Simulation summary

Crystal, Space group, Case, Method, Remark, net spin magnetic moment per cell [Bohr magnetons], Largest on-site spin moment [Bohr magnetons]
PtCs2I6, "Fm-3m, cubic", "neutral interstitial Pt, 36-atom supercell", DFT (PBEsol), doubtful, 0.251, 0.034